DFT results

1. gallium zinc oxide (amorphous, 1 Ga per 5 Zn), O atom (neighbours Zn at 1.95 Å (which has 3 O), Zn at 1.97 Å (4 O), Zn at 2.02 Å (4 O), Zn at 2.02 Å (4 O); 2.99 Å from the defect) at an O vacancy (charge 0; the missing O was bonded to 2 Ga and 1 Zn; nearest metals Ga at 1.5 Å, Ga at 1.5 Å, Zn at 2.1 Å, Zn at 3.0 Å and Zn at 3.4 Å): r²SCAN (remark: not checked against measurements; a learned potential made the glass; with the core hole its sign may differ) initial-state contribution to the O 1s binding energy shift from the average over O atoms in the defect-free film 0.34 eV, O 1s BE shift (initial state only, same atom, defective minus pristine) 0.19 eV
2. gallium zinc oxide (amorphous, 5 Ga per 1 Zn), O atom (bonded to 3 Ga; to 2 Ga and 1 Zn without the defect; 3.62 Å from the defect) at interstitial H (charge -1; as a hydroxyl; nearest metals Ga at 2.5 Å, Ga at 2.8 Å, Ga at 2.8 Å, Ga at 2.8 Å and Zn at 3.2 Å): r²SCAN (remark: not checked against measurements; a learned potential made the glass; metals trap two of the electrons; without the cell's charged background, about 0.2 eV higher per unit of positive charge; with the core hole its sign may differ) initial-state contribution to the O 1s binding energy shift from the average over O atoms in the defect-free film -0.25 eV, O 1s BE shift (initial state only, same atom, defective minus pristine) 0.38 eV
3. low-density a-InGaZnO4 model with ρ = 4.75 g·cm⁻³, O atom (bonded to 1 In, 1 Ga and 1 Zn; 3.84 Å from the defect) at an O vacancy holding one H (charge -1; as H on metal; the missing O was bonded to 2 In, 1 Ga and 1 Zn; nearest metals In at 1.7 Å, Ga at 2.0 Å, In at 2.4 Å, Zn at 2.7 Å and Zn at 3.4 Å): r²SCAN (remark: not checked against measurements; a learned potential made the glass; it may ionize in a larger cell; metals trap two of the electrons, and in HSE06 such forms are almost never as stable as charge +1; without the cell's charged background, about 0.2 eV higher per unit of positive charge; with the core hole its sign may differ) initial-state contribution to the O 1s binding energy shift from the average over O atoms in the defect-free film -0.01 eV, O 1s BE shift (initial state only, same atom, defective minus pristine) -0.46 eV
4. indium zinc oxide (amorphous, 5 In per 1 Zn), O atom (bonded to 4 In; 2.82 Å from the defect) at interstitial H (charge -1; as a hydroxyl; nearest metals Zn at 2.6 Å, In at 2.6 Å, In at 2.7 Å, In at 2.8 Å and In at 2.8 Å): r²SCAN (remark: not checked against measurements; a learned potential made the glass; it may ionize in a larger cell; metals trap two of the electrons, and in HSE06 such forms are almost never as stable as charge +1; includes a lasting rearrangement of the glass; without the cell's charged background, about 0.2 eV higher per unit of positive charge; with the core hole its sign may differ) initial-state contribution to the O 1s binding energy shift from the average over O atoms in the defect-free film -0.06 eV, O 1s BE shift (initial state only, same atom, defective minus pristine) -0.20 eV
5. indium zinc oxide (amorphous, 1 In per 2 Zn), O atom (neighbours Zn at 1.96 Å (which has 4 O), In at 2.15 Å (5 O), In at 2.15 Å (4 O), Zn at 2.21 Å (5 O); 2.2 Å from the defect) at an O vacancy (charge +2; the missing O was bonded to 1 In and 3 Zn; nearest metals Zn at 2.0 Å, Zn at 2.1 Å, Zn at 2.5 Å, In at 2.8 Å and In at 2.9 Å): r²SCAN (remark: not checked against measurements; a learned potential made the glass; includes a lasting rearrangement of the glass; without the cell's charged background, about 0.2 eV higher per unit of positive charge; with the core hole its sign may differ) initial-state contribution to the O 1s binding energy shift from the average over O atoms in the defect-free film 0.43 eV, O 1s BE shift (initial state only, same atom, defective minus pristine) 0.84 eV
6. indium gallium oxide (amorphous, 1 In per 1 Ga), O atom (bonded to 1 In and 2 Ga; 2.74 Å from the defect) at interstitial H (charge -1; as a hydroxyl; nearest metals Ga at 2.3 Å, Ga at 2.5 Å, In at 2.6 Å, Ga at 2.6 Å and In at 2.9 Å): r²SCAN (remark: not checked against measurements; a learned potential made the glass; metals trap two of the electrons, and in HSE06 such forms are almost never as stable as charge +1; includes a lasting rearrangement of the glass; without the cell's charged background, about 0.2 eV higher per unit of positive charge; with the core hole its sign may differ) initial-state contribution to the O 1s binding energy shift from the average over O atoms in the defect-free film 0.06 eV, O 1s BE shift (initial state only, same atom, defective minus pristine) -0.42 eV